Computed values

Within MACE-MPA-0 (machine-learned potential), Y$_{3}$Ir$_{2}$NiAl$_{3}$ (space group P-62m) is found to have a shear modulus (VRH average) of 39.40 GPa, a modulus of elasticity (Hill average) of 103.6 GPa, an elastic constant C$_{11}$ of 126.9 GPa, an elastic constant C$_{12}$ of 60.56 GPa, an elastic constant C$_{13}$ of 82.10 GPa and an elastic constant C$_{33}$ of 145.0 GPa.
Within HSE06+D3, TlCl3 (space group C2/m) is found to have a shear modulus (VRH average) of 4.96 GPa, a modulus of elasticity (Hill average) of 13.08 GPa and a Voigt-Reuss-Hill Poisson ratio ν$_{VRH}$ of 0.320.
La$_{8}$As$_{3}$NS$_{3}$ (space group R-3m) was studied in PET-OMat-S (machine-learned potential), where its shear modulus (VRH average) equals 35.79 GPa, its modulus of elasticity (Hill average) equals 90.27 GPa, its elastic constant C$_{11}$ equals 110.4 GPa, its elastic constant C$_{12}$ equals 32.94 GPa, its elastic constant C$_{13}$ equals 46.49 GPa and its elastic constant C$_{33}$ equals 94.08 GPa.
Zr$_{2}$Ni$_{2}$Au (space group P4/mbm) was studied in EAM (force field) (remark: doubtful: it relaxed to a cell whose proportions differ from the given one's by over 8%), where its shear modulus (VRH average) equals 35.13 GPa, its modulus of elasticity (Hill average) equals 97.48 GPa, its elastic constant C$_{11}$ equals 177.7 GPa, its elastic constant C$_{12}$ equals 110.5 GPa, its elastic constant C$_{13}$ equals 141.5 GPa and its elastic constant C$_{33}$ equals 162.4 GPa.